First-principles data

When neutral interstitial N in Co2Pt5Ni5 (C2/m) (supercell size: 36 atoms, reference: pure elements) is calculated with optB88-vdW (remark: doubtful: it includes the strain energy of another functional's geometry), the defect formation energy is 0.92 eV.
We ran PBEsol+DMFT on YNb2O6(010) (C2/m) (film 3.8 angstroms in thickness) and found that its largest lasting moment of a d shell in the paramagnet is 0.263 μB, its largest instantaneous moment of a d shell is 1.425 μB and its mass enhancement of the quasiparticles is 1.462.
When Sr4Ca3(101) (I4/mmm) (film 9.1 angstroms in thickness) is calculated with HSE06 hybrid DFT, the density of states within about 0.2 eV of the Fermi level is 1.101 states/eV per atom.
When Ca3ZnAl3Ge2(10-10) (P-62m) (film 6.0 angstroms in thickness) is calculated with DFT (PBEsol), the work function is 3.35 eV.
We ran optPBE-vdW on Pd2TeSe6(11-20) (P-31m) (film 13.4 angstroms in thickness) (remark: doubtful: the gap is so narrow that the bands may be crossed or inverted) and found that its calculated band gap is 0.08 eV.
When CoPt3(100) (I4/mmm) (film 3.8 angstroms in thickness) is calculated with MACE-MPA-0 (machine-learned potential), the surface energy is 1.97 J/m2.
When a P substitutional on O in KO2Cl (Cmcm) (doped with 6.25% phosphorus) is calculated with r2SCAN+D3(BJ), the calculated widest gap near the Fermi level is 1.138 eV and the calculated gap between filled and empty levels is 1.137 eV.
We ran DFT (PBEsol) on BaMg3(0001) (P6_3/mmc) (film 8.1 angstroms in thickness) and found that its mean distance to the nearest neighbour is 3.311 Å, its distance between the film's outermost nuclei is 6.147 Å and its shortest distance between two atoms is 3.221 Å.
When a Ca substitutional on Y in Mg2YAu (F-43m) (1/8 substitution) is calculated with r2SCAN meta-GGA, the substitution energy is 0.62 eV.
We ran HSE06 hybrid DFT on RhPt(110) (I4_1/amd) (film 5.4 angstroms in thickness) and found that its density of states within about 0.2 eV of the Fermi level is 1.109 states/eV per atom.
When ThFeH6 (R-3m) is calculated with RS-DDH, the calculated widest gap near the Fermi level is 2.673 eV and the calculated gap between filled and empty levels is 2.673 eV.
When TaNi3(0001) (R-3m) (film 19.2 angstroms in thickness) is calculated with HISS, the density of states within about 0.2 eV of the Fermi level is 0.249 states/eV per atom.
We ran DFT (PBEsol) on a Sn substitutional on Bi in SrCuBi (P-6m2) (1/8 substitution) (remark: doubtful) and found that its density of states within about 0.4 eV of the Fermi level is 0.321 states/eV per atom.
When Ta2NbW5(100) (I4/mmm) (film 9.0 angstroms in thickness) is calculated with r2SCAN meta-GGA, the work function is 4.76 eV.
When Mg3Ir2ZnSi2 (Cm) is calculated with DFT (PBEsol), the density of states within about 0.4 eV of the Fermi level is 0.232 states/eV per atom.
When Ta3WC3(11-20) (R3m) (film 7.7 angstroms in thickness) is calculated with HSE06 hybrid DFT, the calculated band gap is 0.00 eV.
When Ti3Ni3Ge2Si(10-10) (P-62m) (film 21.3 angstroms in thickness) is calculated with BEEF-vdW (remark: doubtful: it includes the strain energy of another functional's geometry), the surface energy is 2.20 J/m2.
We ran HSE06+D3 on HfPt3S8 (C2/m) and found that its calculated smallest direct gap is 1.782 eV.
We ran vdW-DF-cx on a neutral Zn antisite on the Ir site in YIrZn4 (F-43m) (supercell size: 24 atoms, reference: pure elements) (remark: doubtful: it includes the strain energy of another functional's geometry) and found that its defect formation energy is 2.61 eV.
We ran HISS+SOC on a nanosheet of ZnPSeS2 (C2/m) (2L) and found that its electron affinity is 3.39 eV.
We ran PBEsol+SOC on the (111) surface of L12 Pt3In (Pm-3m) (11.5 Å film) (remark: doubtful: it includes the strain energy of another functional's geometry) and found that its surface energy is 1.56 J/m2.
We ran r2SCAN meta-GGA on AuAg2S2(101) (I4/mmm) (film 3.6 angstroms in thickness) and found that its mean distance to the nearest neighbour is 2.315 Å, its distance between the film's outermost nuclei is 2.542 Å and its shortest distance between two atoms is 2.276 Å.
We ran DFT (PBEsol) on Zr3S(110) (I-4) (film 15.2 angstroms in thickness) and found that its density of states within about 0.2 eV of the Fermi level is 0.920 states/eV per atom.
We ran r2SCAN meta-GGA on the (110) surface of VNi5 (C2/m) (6.3 Å film) and found that its density of states within about 0.2 eV of the Fermi level is 1.048 states/eV per atom.